DFT results

r²SCAN with semicore states predicts that the 96 O atoms in amorphous indium gallium zinc oxide with an atomic ratio of In:Ga:Zn = 5:1:3 (defect-free quenched configuration #6) (remark: such values missed their lab check; a learned potential made the glass) has an overall mean magnitude of the ¹⁷O NMR quadrupolar coupling C_Q of 3.07 MHz, an average magnitude of C_Q(¹⁷O) for the 26 O atoms bonded to 3 metals of 4.54 MHz, an average magnitude of C_Q(¹⁷O) for the 67 O atoms bonded to 4 metals of 2.53 MHz and an average magnitude of C_Q(¹⁷O) for the 3 O atoms bonded to 5 metals of 2.52 MHz.
LAK on r²SCAN geometries predicts that the 96 O atoms in amorphous Ga-Zn oxide (Ga:Zn = 2:1) (defect-free, quenched sample 5) (remark: such values missed their lab check; a learned potential made the glass) has an overall mean magnitude of the ¹⁷O NMR quadrupolar coupling C_Q of 4.33 MHz, an average magnitude of C_Q(¹⁷O) for the 76 O atoms bonded to 3 metals of 4.73 MHz and an average magnitude of C_Q(¹⁷O) for the 20 O atoms bonded to 4 metals of 2.78 MHz.